Calculated properties

the gas-phase reaction CH2CHI → CH2CH + I by a collision-limit estimate on PBE0-D3(BJ) with Lindemann falloff (remark: not checked against measurements) => log10(k_max / s⁻¹) at 300 °C in 100 Pa N₂, with k_max an upper bound on the rate constant -10.2
gas-phase reaction Al(Me-amd)Cl2 → Al(Me-amd)Cl + Cl, Me-amd: N,N'-dimethylacetamidinate by a collision-limit estimate on r2SCAN-D4//PBE0-D3(BJ) with Lindemann falloff (remark: not checked against measurements) => log10(k_max / s⁻¹) at 300 °C in 100 Pa N₂, with k_max an upper bound on the rate constant -29.1